DFT-PBEsol predicts that the (100) surface of CaRh2GeP (I4mm) (4.0 Å film) has a surface energy of 1.49 J/m2.